Simulation summary

1. Cd3STe2 in P3m1: r2SCAN+rVV10 lowest antisite pair formation energy 3.24 eV
2. ordered CdTe0.8S0.2 in R3m: r2SCAN+rVV10 lowest antisite pair formation energy 3.38 eV
3. Ge3Ti4V in I4/mcm: r²SCAN lowest antisite pair formation energy 0.51 eV
4. Ho3Pd8Sb4 in Fm-3m: r²SCAN lowest antisite pair formation energy 1.54 eV
5. Bi2Hf4Ni in I4/mcm: r²SCAN lowest antisite pair formation energy 1.89 eV
6. Bi2Ni3S2 in I213, elements: metals: r2SCAN+rVV10 (remark: another defect is cheaper) lowest antisite pair formation energy 3.26 eV
7. Sc2SeSi in Cmcm: r²SCAN lowest antisite pair formation energy 4.87 eV
8. AlFe2Th in Pmma: r²SCAN lowest antisite pair formation energy 0.76 eV
9. Be2MgP2 in P-3m1: r²SCAN lowest antisite pair formation energy 2.24 eV
10. YCuTe2 in P2/m: r²SCAN (remark: another defect is cheaper) lowest antisite pair formation energy 0.94 eV
11. Al13Mn2 in P-1: r²SCAN lowest antisite pair formation energy 0.94 eV
12. AsAuGe in C2: r²SCAN lowest antisite pair formation energy -0.02 eV
13. NiAl3 in Pnma: r²SCAN lowest antisite pair formation energy 2.29 eV
14. Co2GaSn in Fm-3m: r²SCAN lowest antisite pair formation energy 0.23 eV
15. half-Heusler GeIrNb in F-43m: r²SCAN lowest antisite pair formation energy 3.82 eV
16. O2PbRb2 in P-1: r2SCAN+rVV10 lowest antisite pair formation energy 0.96 eV